crystal  symmetry  case  theory  remark  result
gaseous MoCl2I⁺  -  triplet, cation of: dichloroiodomolybdenum  ωB97X-D3(BJ)  -  q_Hirshfeld(Mo) 0.73 e; Hirshfeld partial charge on each chlorine atom 0.04 e; q_Hirshfeld(I) 0.18 e; integrated spin density on the Mo atom (Hirshfeld partitioning) 1.79; Hirshfeld spin population per Cl atom 0.02; integrated spin density on the I atom (Hirshfeld partitioning) 0.17
amorphous InGaZnO₄ cooled from the melt at 3 K/ps  -  O atom (bonded to 1 In, 1 Ga and 1 Zn; 2.98 Å from the defect) at an O vacancy holding one H (charge -1; as H on metal; the missing O was bonded to 2 In and 1 Zn; nearest metals Zn at 1.4 Å, Ga at 1.5 Å, In at 2.4 Å, Zn at 2.9 Å and Zn at 3.5 Å)  r2SCAN  not checked against measurements; a learned potential made the glass; metals trap two of the electrons, and in HSE06 such forms are almost never as stable as charge +1; without the cell's charged background, about 0.2 eV higher per unit of positive charge; with the core hole its sign may differ  initial-state oxygen 1s core-electron binding energy minus its mean value in the film without defects 0.22 eV; initial-state chemical shift of the O 1s XPS binding energy from the same atom's defect-free value 0.22 eV
α-cristobalite SiO2(101) with 4.9 single silanols per nm²  -  reaction O-SiMe2(NMe2)* + H → O-SiMe2(NMeCH2)* + H2 (hydrogen abstraction by a radical; following O-H* + SiMe2(NMe2)2 → O-SiMe2(NMe2)* + HNMe2; the grafted Si is bonded to one O of the surface), 1.63 nm² cell  transition-state theory on ωB97M-V//r²SCAN+rVV10  not checked against measurements  log10 r (r in s⁻¹ per free site), from the gas phase at 1 Torr and 100 °C 2.1; log10 r (r in s⁻¹ per free site), from the gas phase at 1 Torr and 200 °C 2.8; log10 r (r in s⁻¹ per free site), from the gas phase at 1 Torr and 300 °C 3.2; log10 r (r in s⁻¹ per free site), from the gas phase at 1 Torr and 400 °C 3.6
wurtzite AlN  P63mc  interstitial N, charge 0, spin 1/2, about Cs symmetry, nucleus: Al with 4 N at 1.83 to 1.88 Å, 1.83 Å from the atom with the most spin  HSE06  the isotropic part lacks core polarization  smallest-magnitude principal component of A(²⁷Al) -22.7 MHz; intermediate-magnitude principal component of A(²⁷Al) -24.4 MHz; principal ²⁷Al hyperfine coupling of largest magnitude -24.5 MHz
freestanding (001)-oriented film of SnO₂ in the α-PbO₂ structure (Pbcn, 4 cation layers thick)  -  hkl relative to a 4.7 Å × 5.7 Å × 5.2 Å cell, unpassivated  r²SCAN+rVV10  not checked against measurements; it may have no barrier to the lower form; only metastable  average bond length of 2-fold coordinated O at the surface with the lower vacuum level 1.99 Å; Bader charge averaged over O sites bound to 2 cations on the face of lower vacuum level -1.20 e; average bond length of 3-fold coordinated O at the surface with the lower vacuum level 2.13 Å; Bader charge averaged over O sites bound to 3 cations on the face of lower vacuum level -1.27 e
Cu-doped Σ5 (310)[001] symmetric tilt grain boundary in fcc Al  -  interstitial dopant, areal concentration 3.96×10¹⁸ m⁻²  r²SCAN + Landauer transport  this method missed its lab check on pure metals' clean boundaries; may not be converged  added area-specific resistance vs. the undoped boundary 0.086 fΩ m²; areal resistance 0.432 fΩ m²; 1 − T̄ (T̄ = mean electron transmission probability) 38.3 %; Landauer–Büttiker conductance per unit area 0.8871 ×10¹⁵ S/m²
clean (111) surface of copper  -  reaction HfCp(NMe2)3 → Hf(C5H5)(NMe2)2* + NMe2* (HfCp(NMe2)3 = (cyclopentadienyl)tris(dimethylamido)hafnium) at a full inhibitor layer of pyridine (bound by pyridine → C5H4N* + ½ H2; 4.7 per nm²), 1.48 nm² of surface per supercell  rev-vdW-DF2//r²SCAN+rVV10  not checked against measurements; a surface atom is drawn up, over an unknown barrier; from a constrained structure, not a true saddle  TS energy relative to separated reactants 2.89 eV; activation energy E_a referenced to the adsorbed state 3.44 eV; ΔE_TS = E_TS(with inhibitor) − E_TS(without inhibitor), best site on each surface 3.08 eV
reaction NiCp2* → Ni(cyclo[CCHCHCHCH])(Cp)* + H* on Ni(111)  -  -  harmonic transition-state theory on r²SCAN+rVV10//rev-vdW-DF2  the same calculation in rev-vdW-DF2 missed its lab check on barriers  base-10 logarithm of the forward reaction rate constant in s⁻¹ at 200 °C 4.8; base-10 logarithm of the forward reaction rate constant in s⁻¹ at 300 °C 6.2; base-10 logarithm of the forward reaction rate constant in s⁻¹ at 400 °C 7.3; log10 of the site-normalized backward rate constant in s⁻¹ at unit coverages, 300 °C -10.6; log10 of the reactive sticking coefficient at 300 °C 0.0
amorphous TiO₂ film surface with an areal OH density of 4.1/nm²  -  reaction O-H* + MoO2Cl2 → O-MoO2Cl* + HCl at a full inhibitor layer of aniline (bound by aniline + OH* → C6H6N* + H2O; 2.7 per nm²), less one molecule per cell,, 1.46 nm² of surface per supercell  optB88-vdW//r²SCAN+rVV10  not checked against measurements; one patch of a glass that a learned potential made  TS energy relative to separated reactants -0.52 eV; activation energy E_a referenced to the adsorbed state 0.93 eV; ΔE_TS = E_TS(with inhibitor) − E_TS(without inhibitor), best site on each surface 0.25 eV; reaction energy from the separated reactants to the adsorbed products -1.10 eV; reaction energy between isolated reactants and isolated products -0.59 eV
GaN(11-20) clean surface  -  reaction Al (adatom) + Ga (top layer) → Al (top layer) + Ga (adatom) (an adatom's exchange into the top layer), slab model with a 1.14 nm² lateral cell  RPBE//r²SCAN+rVV10  not checked against measurements; its electronic state is in doubt  E_a 1.15 eV; backward reaction barrier 2.85 eV
gas-phase reaction Ga(OSiH₃)⁻ → Ga + SiH₃O⁻  -  -  ωB97M-V//ωB97X-D3(BJ)  not checked against measurements; more diffuse functions might bind the anion more; the ion is at best metastable  D(0 K) 1.74 eV
hexagonal tantalum disilicide  P6₂22  vacancy-mediated titanium diffusion, Ta-site species + V_Ta pair, chemical-potential range cut off by elemental precipitation or spontaneous vacancies, stability against other compounds not imposed  optB86b-vdW on r²SCAN geometries  the same calculation in r2SCAN missed its lab check; an upper bound; diffusion in real samples may be far faster  activation energy of diffusion with equilibrium vacancies, Ta-rich 8.46 eV; activation energy of diffusion with equilibrium vacancies, Si-rich 7.10 eV
Si(100)-p(2×2) (clean, buckled dimers)  -  Al atom (bonded to 2 C and Cl, and to Si of the surface) of intact adsorbed AlMe2Cl, coverage = 0.85/nm2  PBEsol ΔSCF on r²SCAN+rVV10 geometries  its lab check passed, but had no case like this; partly dissociated, with a bond stretched by over 18%; its calibration, in a metal, may not carry over; at best metastable, as a reacted form is lower  Al 2p3/2 XPS peak position on a binding-energy scale zeroed at the adsorbate-free surface's vacuum level and calibrated with one measured line 77.91 eV
4H-SiC(0001), with one OH on each top Si atom  -  band of the O-H stretch of hydrogen-bonded OH bonded to Si (12 modes per cell), 1.0 nm² cell  r²SCAN+rVV10  an idealized termination  minimum harmonic wavenumber among the band's modes 3633 cm-1; highest harmonic frequency in the band 3662 cm-1
clean (0001) surface of ruthenium  -  reaction RuO4 → RuO3* + O* at a full inhibitor layer of ethanethiol (bound by EtSH → C2H5S* + ½ H2; 6.3 per nm²), surface cell area 1.57 nm², p = 10 Pa  transition-state theory on r²SCAN+rVV10  not checked against measurements; each molecule is taken to wait as the bound ion; from a constrained structure, not a true saddle; the adsorbed precursor is ionized, so this holds only at about one per cell; the inhibitors move aside, over an unknown barrier; the rate leaves out the wait in a deeper state, so may be far too fast; the top may be a constrained point on the way into the layer; with estimated vibrations  Arrhenius activation energy of the reaction from the adsorbed state at 250 °C 1.00 eV; log10 of the frequency factor for reaction of the adsorbed molecule in s⁻¹ at 250 °C 11.7; base-10 logarithm of the unimolecular rate constant from the adsorbed state in s⁻¹ at 250 °C 2.0
CuAu-I ordered In₀.₅Ga₀.₅As  P-4m2  complex of a silicon-on-gallium substitution and the gallium vacancy, ordered alloy, lowest-energy configuration for each charge state  HSE06  not checked against measurements  change in charged-state formation energy at E_F = VBM, q = -1, hydrostatic ΔV/V = -1.5% -111 meV; change in charged-state formation energy at E_F = VBM, q = -1, hydrostatic ΔV/V = +1.5% 85 meV; strain-induced shift in formation energy under -2% in-plane biaxial strain on (001), q = -1, E_F = E_VBM -147 meV; strain-induced shift in formation energy under +2% in-plane biaxial strain on (001), q = -1, E_F = E_VBM 10 meV; formation energy at -1% strain under uniaxial stress along [100] (tetragonal axes) relative to the unstrained crystal, charge state -1, energetically most favourable orientation, Fermi level at the valence band maximum -71 meV; formation energy at +1% strain under uniaxial stress along [100] (tetragonal axes) relative to the unstrained crystal, charge state -1, energetically most favourable orientation, Fermi level at the valence band maximum -25 meV
otherwise chlorine-covered, 2×1-reconstructed (001) surface of silicon  -  reaction CH3* + H* → CH4(g) (recombinative desorption) at the two atoms of one dimer (Ge-CH3 and Ge-H), simulation box cross-sectional area: 2.36 nm2  transition-state theory on HSE06-D3(BJ)//r²SCAN+rVV10 with a ωB97M-V cluster correction  r2SCAN+rVV10 missed its lab check on barriers  log_10 of the elementary rate constant k in s⁻¹ for passage over the barrier at T = 400 °C -6.1; log_10 of the elementary rate constant k in s⁻¹ for passage over the barrier at T = 600 °C -1.6; log_10 of the elementary rate constant k in s⁻¹ for passage over the barrier at T = 800 °C 1.3; log_10 of the elementary rate constant k in s⁻¹ for passage over the barrier at T = 1000 °C 3.3
wurtzite beryllium monoxide  -  hydrogen-on-oxygen substitution, charge state +1, free-carrier scattering neglected, directionally averaged  HSE06 (partly with r²SCAN force constants) + T-matrix and Boltzmann transport  the same calculation in r2SCAN missed its lab check on dopants that give free carriers; the defect's scattering is probably a little low  κ_L at 300 K with 1 × 10¹⁷ defects/cm³ 382 W m⁻¹ K⁻¹; lattice thermal conductivity κ_L (300 K, 1e18 defects/cm³) 378 W m⁻¹ K⁻¹; k_L (300 K, defect conc. 1e19 cm⁻³) 344 W m⁻¹ K⁻¹; κ_L at 300 K with 1 × 10²⁰ defects/cm³ 204 W m⁻¹ K⁻¹; κ_L at 300 K with 1 × 10²¹ defects/cm³ 74.9 W m⁻¹ K⁻¹
MoCp(CO)2(NO) adsorbed on Mo(321)  -  -  r²SCAN+rVV10//rev-vdW-DF2  the same calculation in rev-vdW-DF2 missed its lab check on binding energies  harmonic free energy of adsorption at 10 Pa and 200 °C -5.50 eV; harmonic free energy of adsorption at 10 Pa and 300 °C -5.15 eV; harmonic free energy of adsorption at 10 Pa and 400 °C -4.80 eV
gaseous AlH(OH)2  -  name: hydridodihydroxoaluminium  r²SCAN-D4//ωB97X-D3(BJ)  not checked against measurements; the ion is at best metastable  AEA 0.11 eV; vertical detachment energy (VDE) of the anion 0.93 eV
gas-phase dissociative ionization e⁻ + CuCp(py) → CuCp + pyridine⁺ + 2 e⁻  -  py: pyridine  ωB97M-V//ωB97X-D3(BJ)  not checked against measurements  thermochemical threshold E_th(0 K) 10.65 eV
intermediate in the aqueous cleavage of the Si-N bond of Si(OH)3-NHSi(OH)3 (a cluster model of silicon nitride) by HF2⁻  -  3 further explicit waters, etchant at 1 mol/L, associative path; at this point: adduct  ωB97M-V/SMD//B3LYP-D4  -  Si–N(leaving group) Wiberg bond index 0.40; IAO atomic charge at the Si centre 1.90 e; IAO-derived partial atomic charge on the N being displaced -0.98 e; Wiberg bond order of the new Si–F bond 0.52
Ca-doped polar orthorhombic Hf₀.₅Zr₀.₅O₂ (Pca2₁) with Ca on 3.12% of cation sites and charge-compensating vacancies on 1.56% of O sites  -  (111)-oriented film, ε = +3% (biaxial), one Zr₁₆Hf₁₅CaO₆₃ special quasirandom structure, monodomain, x1 along the long cell axis, x3 along P referenced to fluorite  r²SCAN+rVV10  -  clamped-ion piezoelectric constant e33 0.56 C/m2; ionic contribution to the piezoelectric coefficient e33 -1.83 C/m2; frozen-ion elastic constant C33 412 GPa
gaseous CuF(vtms)⁺  -  doublet, rearranged, cation of: fluoro(vinyltrimethylsilane)copper  ωB97X-D3(BJ)  -  zero-point energy correction 4.284 eV
wurtzite GaN with Ca on 16.7% of the cation sites and Ti on 16.7% of the cation sites  -  stress-free, one quasi-random Ga32Ca8Ti8N48 cell, uniform polarization reversal through the layered hexagonal structure  PBEsol  not checked against measurements  activation barrier for ferroelectric switching 246.2 meV per formula unit; energy of the switched state relative to the initial state, with the dopant sites unchanged 0.3 meV per formula unit; spontaneous polarization P_s (half the switched charge along c) 120.5 μC cm⁻²
gas-phase ligand exchange between WOCl₄ and Si₂H₆ to form WH(O)Cl₃ and SiH₃SiH₂Cl  -  -  ωB97M-V//ωB97X-D3(BJ)  not checked against measurements  enthalpy of reaction at 298 K -15.4 kJ mol⁻¹; reaction Gibbs free energy (T = 100 °C, p = 1 bar) -28.0 kJ mol⁻¹; reaction Gibbs free energy (T = 200 °C, p = 1 bar) -31.2 kJ mol⁻¹; reaction Gibbs free energy (T = 300 °C, p = 1 bar) -34.4 kJ mol⁻¹; reaction Gibbs free energy (T = 400 °C, p = 1 bar) -37.5 kJ mol⁻¹
bixbyite diindium trioxide  Ia-3  iron-on-indium substitution, 0 charge state, spin-5/2, at the In site with 6 O neighbors at an average distance of 2.19 Å, near-C2 symmetry  DD-PBE0 on HSE06 geometries  -  sum of Fe atomic spin populations 4.30 electrons; sum of In atomic spin populations 0.03 electrons; sum of O atomic spin populations 0.68 electrons
amorphous In-Ga-Zn oxide (In:Ga:Zn = 4:2:3)  -  O atom (bonded to 2 In and 1 Ga; 2.85 Å from the defect) at an O vacancy holding one H (charge +1; as H on metal; the missing O was bonded to 2 In and 1 Ga; nearest metals Ga at 1.6 Å, In at 2.1 Å, In at 2.9 Å, In at 3.1 Å and Ga at 3.2 Å)  r2SCAN  such values missed their lab check; a learned potential made the glass  C_Q (e²qQ/h) of ¹⁷O 4.35 MHz; electric field gradient asymmetry parameter 0.38
(210)-oriented cubic AlIr surface  Pm-3m  outer planes as cut: Ir/Al/Ir/Al at depths of 0.0/0.7/1.3/2.0 Å  RPBE//rev-vdW-DF2  not checked against measurements  E_surf (at mid-range chemical potentials) 2.3 J m⁻²
gaseous Al(CH3)2F  -  10 Pa in 100 Pa of N2  unimolecular rate theory on PBE0-D3(BJ)  the same calculation in ωB97M-V missed its lab check on main-group rates  upper bound on the total one-step unimolecular decomposition rate constant, as log10(k/s⁻¹), at 100 °C -29.0; upper bound on the total one-step unimolecular decomposition rate constant, as log10(k/s⁻¹), at 200 °C -19.1; upper bound on the total one-step unimolecular decomposition rate constant, as log10(k/s⁻¹), at 300 °C -12.6; upper bound on the total one-step unimolecular decomposition rate constant, as log10(k/s⁻¹), at 400 °C -8.1; lower bound on the temperature at which the total one-step unimolecular decomposition rate reaches 0.01 s⁻¹ 610 °C
In_Ga in free-standing monolayer GaS  -  -  r²SCAN+rVV10  -  equilibrium charge state at midgap 0.00 e
amorphous AlOF  -  reaction Al* + F* + SiH4(g) → AlH* + SiH3F(g) at a top Al atom (originally bonded to 4 F and 2 O), in a rebuilt form of the surface, 1.39 nm² cell  HSE06-D3(BJ)//r²SCAN+rVV10  not checked against measurements; one site of one small amorphous model  reaction energy of the ligand's uptake 0.79 eV